Computed values

HSEsol run on 4H-SiC in P6_3mc, defect pair of silicon-site magnesium and an interstitial fluorine atom, in its lowest form at each charge (remark: not checked against measurements) finished: V_rel (q = 0) = 14.9 Å3, slope of the defect formation energy versus biaxial strain in the (001) plane (tensile positive) for charge state 0 = -322 meV/%, strain derivative of the defect formation energy for uniaxial stress along [100] (tensile strain positive), charge state 0, minimum over defect orientations = -148 meV/%, dE_f/dε for uniaxial stress ∥ [100] (ε > 0 in tension, q = 0, max. over orientations) = -115 meV/%
DD-r2SCAN run on m-HfO2, defect pair of oxygen-site carbon and hafnium-site tungsten, in its lowest form at each charge (remark: not checked against measurements) finished: V_rel (q = 0) = -0.3 Å3, slope of the defect formation energy versus biaxial strain in the (001) plane (tensile positive) for charge state 0 = 27 meV/%, dE_f/dε (uniaxial stress ∥ [100], tensile ε > 0, q = 0) = 6 meV/%